Crystal & Symmetry & System & Theory & Result \\
\hline
anti-K2NiF4-type Ca4P2O(100) surface & - & 8.9 Å thick film & GGA-PBEsol & ionization energy 2.94 eV \\
Pb3GeSn2(010) surface & Imm2, No. 44 & 7.0 Å thick film & GGA-PBEsol & work function 4.50 eV \\